Computed values

* Y3ONS2 (C2/m): r²SCAN ω_max 690 cm⁻¹, highest zone-centre LO frequency 689 cm⁻¹, mean vibrational frequency 269 cm⁻¹, Debye temp. (from avg. phonon frequency) 516 K, width of the largest phonon bandgap 60 cm⁻¹, ZPE 50.0 meV/atom
* AgY2F7 (R-3m): r²SCAN ω_max 575 cm⁻¹, highest zone-centre LO frequency 575 cm⁻¹, mean vibrational frequency 234 cm⁻¹, Debye temp. (from avg. phonon frequency) 449 K, width of the largest phonon bandgap 18 cm⁻¹, ZPE 43.6 meV/atom
* V(SeO3)2 (P21/c): r2SCAN+U ω_max 853 cm⁻¹, mean vibrational frequency 384 cm⁻¹, Debye temp. (from avg. phonon frequency) 737 K, width of the largest phonon bandgap 80 cm⁻¹, ZPE 71.5 meV/atom, mass-specific isochoric heat capacity at 298 K 0.541 J/g·K
* SnScAuS3 (Cmcm): r²SCAN ω_max 363 cm⁻¹, highest zone-centre LO frequency 363 cm⁻¹, mean vibrational frequency 176 cm⁻¹, Debye temp. (from avg. phonon frequency) 338 K, width of the largest phonon bandgap 0 cm⁻¹, ZPE 32.7 meV/atom
* Na2Er2O7B2 (P2_1/c): r²SCAN ω_max 1417 cm⁻¹, highest zone-centre LO frequency 1412 cm⁻¹, mean vibrational frequency 445 cm⁻¹, Debye temp. (from avg. phonon frequency) 853 K, width of the largest phonon bandgap 232 cm⁻¹, ZPE 82.7 meV/atom
* Cu2GeO3 (Imm2): r²SCAN (remark: has imaginary modes; may be too low, without LO-TO splitting) ω_max 746 cm⁻¹
* ErZnAsO (P4/nmm): r²SCAN ω_max 596 cm⁻¹, highest zone-centre LO frequency 556 cm⁻¹, mean vibrational frequency 213 cm⁻¹, Debye temp. (from avg. phonon frequency) 409 K, width of the largest phonon bandgap 87 cm⁻¹, ZPE 39.6 meV/atom
* DyK3Si2O7 (P6_3/mcm): r²SCAN ω_max 1060 cm⁻¹, mean vibrational frequency 377 cm⁻¹, Debye temp. (from avg. phonon frequency) 722 K, width of the largest phonon bandgap 176 cm⁻¹, ZPE 70.0 meV/atom, mass-specific isochoric heat capacity at 298 K 0.540 J/g·K